Calculated properties

At the r2SCAN level, BaCu₂Ni (space group R3m) (remark: without LO-TO splitting) shows a highest zone-center phonon of 238 cm⁻¹.